DFT results

Within B3LYP-D4/C-PCM, the second intermediate in the aqueous cleavage of the Si-B bond of SiF3-BH3⁻ (a cluster model of boron-doped silicon) by F⁻ (3 further explicit waters, etchant at 1 mol/L, associative path; at this point: adduct) (remark: continuum solvation is poor at so high a charge) is found to have a Si-B bond distance (bond to the leaving group) of 2.206 Å, a d(Si–O) of the new bond of 1.649 Å and an entering group–reaction centre–leaving group bond angle of 127 deg.